Calculated properties

Crystal  Symmetry  System  Functional  Remark  Carbon-13 contact hyperfine coupling [MHz]  b(¹³C) (where A∥ = a + 2b) [MHz]
4H-SiC  P63mc  Cd on Si's site, 4H polytype, charge -1, spin 1/2, on the hexagonal site of Si, about C1 symmetry, nucleus: C with 4 Si at 1.88 to 1.89 Å, 2.87 Å from the atom with the most spin  r2SCAN on HSE06 geometries  in a test radical the isotropic part was over 25% off the all-electron value  18.3  8.72